{"compound": "In2Al5P3Bi4", "space_group": "R3m, no. 160", "system": "cell parameters taken from In2Al5P3Sb4", "method": "SevenNet-0 (machine-learned potential)", "remark": "without LO-TO splitting", "highest zone-center phonon [cm-1]": 469}
{"compound": "FrRb2Ag3Bi2", "space_group": "R-3m, no. 166", "method": "hybrid DFT (HSE06)", "remark": "without LO-TO splitting", "highest zone-center phonon [cm-1]": 169}